Calculated properties

## orthorhombic GeS [Pnma], hole-type charge carriers
PBEsol on HSE06 bands results
transport effective mass along the a axis at 300 K: 0.58 m₀
conductivity effective mass along b at 300 K: 1.7 m₀
conductivity effective mass along the c axis at 300 K: 1.3 m₀